DFT results

Crystal; Symmetry; Case; Functional; Work function Φ [eV]
SnTiZr (10-10) surface; P-62m; 12.9-Å-thick slab; r2SCAN+SOC; 3.79
Zn2Ni2Ge; -; (10-10) surface slab, ca. 14 Å thick, in the ordered crystal's own setting, outermost Ni sites occupied by Pd; hybrid DFT (HSE06); 4.34